First-principles data

According to Boltzmann equation in PET-MAD (on a structure that the potential relaxed and DFT didn't), GaAlBiSb (gallium aluminum bismuth antimonide) (R3m, No. 160) (temperature: 300, grain: 50) has a phonon mean free path at 50% cumulative lattice thermal conductivity at 300 K (BTE, machine-learning potential) of 463.3 nm and an average lattice thermal conductivity at 300 K for a grain size of 50 nm (BTE, machine-learning potential) of 4.8 W/mK.
At the Boltzmann equation in PET-OMAD (on a structure that the potential relaxed and DFT didn't) level, β-platinum(IV) oxide (Pnnm, No. 58) (temperature: 300) shows a phonon mean free path at 50% cumulative lattice thermal conductivity at 300 K (BTE, machine-learning potential) of 106.0 nm.
At the Boltzmann equation in PET-MAD (on a structure that the potential relaxed and DFT didn't) level, MgPtO3 (magnesium platinum oxide) (R-3, No. 148) (temperature: 300, grain: 20) shows a phonon mean free path at 50% cumulative lattice thermal conductivity at 300 K (BTE, machine-learning potential) of 62.6 nm and an average lattice thermal conductivity at 300 K for a grain size of 20 nm (BTE, machine-learning potential) of 5.4 W/mK.
At the Boltzmann equation in PET-MAD (on a structure that the potential relaxed and DFT didn't) level, KCaBi (Pnma) (temperature: 300) shows a phonon mean free path at 50% cumulative lattice thermal conductivity at 300 K (BTE, machine-learning potential) of 31.8 nm.
At the Boltzmann equation in PET-OMAD (on a structure that the potential relaxed and DFT didn't) level, BiRhO3 (bismuth rhodium oxide) (R3c, No. 161) (temperature: 300) shows a phonon mean free path at 50% cumulative lattice thermal conductivity at 300 K (BTE, machine-learning potential) of 68.5 nm.
According to Boltzmann equation in PET-MAD (on a structure that the potential relaxed and DFT didn't), half-Heusler YNiBi (F-43m, No. 216) (temperature: 300) has a phonon mean free path at 50% cumulative lattice thermal conductivity at 300 K (BTE, machine-learning potential) of 37.0 nm.
At the Boltzmann equation in PET-OMAD (on a structure that the potential relaxed and DFT didn't) level, MgTi2O3 (magnesium titanium oxide) (R-3m, No. 166) (temperature: 300) shows a phonon mean free path at 50% cumulative lattice thermal conductivity at 300 K (BTE, machine-learning potential) of 18.9 nm.
At the Boltzmann equation in PET-OMAD (on a structure that the potential relaxed and DFT didn't) level, SrIn2P2 (strontium indium phosphide) (P63/mmc, No. 194) (temperature: 300) shows a phonon mean free path at 50% cumulative lattice thermal conductivity at 300 K (BTE, machine-learning potential) of 43.0 nm.
At the Boltzmann equation in PET-MAD (on a structure that the potential relaxed and DFT didn't) level, SrNb2S4 (strontium niobium sulfide) (Imm2, No. 44) (temperature: 300) shows a phonon mean free path at 50% cumulative lattice thermal conductivity at 300 K (BTE, machine-learning potential) of 37.7 nm.
According to Boltzmann equation in PET-MAD (on a structure that the potential relaxed and DFT didn't), thorium germanate (I41/amd, No. 141) (temperature: 300) has a phonon mean free path at 50% cumulative lattice thermal conductivity at 300 K (BTE, machine-learning potential) of 48.0 nm.
At the Boltzmann equation in PET-OMAD (on a structure that the potential relaxed and DFT didn't) level, PbZrO4 (P2/c) (temperature: 300) shows a phonon mean free path at 50% cumulative lattice thermal conductivity at 300 K (BTE, machine-learning potential) of 31.6 nm.
At the Boltzmann equation in PET-MAD (on a structure that the potential relaxed and DFT didn't) level, ilmenite-type calcium tin oxide (temperature: 300) shows a phonon mean free path at 50% cumulative lattice thermal conductivity at 300 K (BTE, machine-learning potential) of 62.7 nm.
At the Boltzmann equation in PET-MAD (on a structure that the potential relaxed and DFT didn't) level, BaZn2P2 (barium zinc phosphide) (P-3m1, No. 164) (temperature: 300, grain: 50) shows a phonon mean free path at 50% cumulative lattice thermal conductivity at 300 K (BTE, machine-learning potential) of 43.2 nm and an average lattice thermal conductivity at 300 K for a grain size of 50 nm (BTE, machine-learning potential) of 3.5 W/mK.
According to Boltzmann equation in PET-MAD (on a structure that the potential relaxed and DFT didn't), KZn2F5 (potassium zinc fluoride) (Cmmm, No. 65) (temperature: 300) has a phonon mean free path at 50% cumulative lattice thermal conductivity at 300 K (BTE, machine-learning potential) of 6.9 nm.
According to Boltzmann equation in PET-MAD (on a structure that the potential relaxed and DFT didn't), MgGeP2O8 (C2/m, No. 12) (temperature: 300) has a phonon mean free path at 50% cumulative lattice thermal conductivity at 300 K (BTE, machine-learning potential) of 25.3 nm.
According to Boltzmann equation in PET-MAD (on a structure that the potential relaxed and DFT didn't), LiScF4 (I41md) (temperature: 300) has a phonon mean free path at 50% cumulative lattice thermal conductivity at 300 K (BTE, machine-learning potential) of 5.3 nm.
At the Boltzmann equation in PET-OMAD (on a structure that the potential relaxed and DFT didn't) level, BaSrIn4P4 (P-3m1) (temperature: 300) shows a phonon mean free path at 50% cumulative lattice thermal conductivity at 300 K (BTE, machine-learning potential) of 48.8 nm.
According to Boltzmann equation in PET-OMAD (on a structure that the potential relaxed and DFT didn't), K4P2S6 (C2/m) (temperature: 300) has a phonon mean free path at 50% cumulative lattice thermal conductivity at 300 K (BTE, machine-learning potential) of 6.7 nm.
According to Boltzmann equation in PET-MAD (on a structure that the potential relaxed and DFT didn't), K2ZnO2 (potassium zinc oxide) (Ibam, No. 72) (temperature: 300) has a phonon mean free path at 50% cumulative lattice thermal conductivity at 300 K (BTE, machine-learning potential) of 1.8 nm.
At the Boltzmann equation in PET-MAD (on a structure that the potential relaxed and DFT didn't) level, CsKRh2O4 (cesium potassium rhodium oxide) (P2/m, No. 10) (temperature: 300) shows a phonon mean free path at 50% cumulative lattice thermal conductivity at 300 K (BTE, machine-learning potential) of 25.9 nm.
According to Boltzmann equation in PET-OMat (on a structure that the potential relaxed and DFT didn't), PbGeTeO6 (P312, No. 149) (temperature: 300) has a phonon mean free path at 50% cumulative lattice thermal conductivity at 300 K (BTE, machine-learning potential) of 10.3 nm.